Computed values

1. S4 Se6 Sn4 Ti1 (P3m1), at 4 GPa: HSE06+D3(BJ) calculated band gap 0.51 eV
2. Cd2 Ge1 P4 Sn1 (I4̄): DFT (PBEsol) (remark: doubtful) mean electronic relative permittivity 13.00, mean lattice thermal conductivity at 300 K 13.79 W/(m K), lattice thermal conductivity across the c axis at 300 K 14.03 W/(m K), lattice thermal conductivity along the c axis at 300 K 13.31 W/(m K), mean lattice thermal conductivity at 300 K with a single isotope of each element 14.53 W/(m K), long-wavelength refractive index (mean over directions) 3.606
3. Sc3Co2PdAg3Zn3 (Imm2): DFT (r2SCAN) calculated band gap 0.00 eV
4. C1 Ta2 (P3̄1m): DFT (LDA) calculated band gap 0.00 eV; vs observed: C1 Ta2 (hexagonal): band gap = 0 eV (metallic, no gap)